First-principles data

r²SCAN+rVV10 predicts that a 180°-rotated stack of CdI₂-type monolayer ZnBr₂ on monolayer HfSe₂ with AbC BaC registry (registry given bottom first, anions in caps, strained to a shared lattice constant a) (remark: not checked against measurements) has a stacking energy ΔE_stack relative to the AbC AcB registry of 7.88 meV per unit cell, an interlayer separation measured between the facing planes of atoms of 3.282 Å, a potential step ΔV (upper minus lower vacuum) of 52.4 mV, a layer-breathing mode (LBM) frequency for rigid layers of 27.0 cm-1 and a Δn_e transferred from the lower to the upper layer of -1.20 ×10¹² cm⁻².
rev-vdW-DF2 gives a bilayer of PtSSe (S-Pt-Se from the bottom) on PtS2 in AbC BaC stacking (sites lettered from the bottom, anions in capitals, strained to a common lattice) (remark: not checked against measurements; sensitive to the choice of valence shells) a stacking energy ΔE_stack relative to the AbC AcB registry of 2.37 meV per unit cell and an interlayer separation measured between the facing planes of atoms of 2.750 Å.
r²SCAN+rVV10 gives a bilayer of SnSSe (Se-Sn-S from the bottom) on HfSe2 midway between AbC AcB and AbC BaC stacking (sites lettered from the bottom, anions in capitals, strained to a common lattice) (remark: not checked against measurements) a stacking energy ΔE_stack relative to the AbC AcB registry of 19.60 meV per unit cell, an interlayer separation measured between the facing planes of atoms of 3.293 Å and a potential step ΔV (upper minus lower vacuum) of -291.3 mV.
optB86b-vdW predicts that an antiparallel bilayer of CdI2-type PbCl2 midway between AbC AcB and AbC BaC stacking (registry given bottom first, anions in caps) (remark: not checked against measurements) has a stacking energy ΔE_stack relative to the AbC AcB registry of 27.08 meV per unit cell and an interlayer separation measured between the facing planes of atoms of 2.898 Å.